1. CuAlTeS [Cc, #9]: HSE06 calculated least direct gap 2.51 eV, density 4.56 g/cm³, energy above competing phases 43 meV/atom
2. Ca$_2$AlVO$_5$ (calcium aluminum vanadium oxide) [Ima2, #46]: HSE06 calculated least direct gap 2.82 eV